Cd1 Mg1 S1 Se1 (space group P3m1, trigonal); HSE06; calculated E_gap: 2.42 eV
Ce1 F6 Sr1 (space group Fm3̄m, cubic); HSE06; calculated E_gap: 5.58 eV
F3 K1 O2 W1 (space group Imma, orthorhombic); HSE06; calculated E_gap: 5.79 eV
Br1 Cl2 Rb1 Zn1 (space group P2₁/m, monoclinic); HSE06; calculated E_gap: 5.56 eV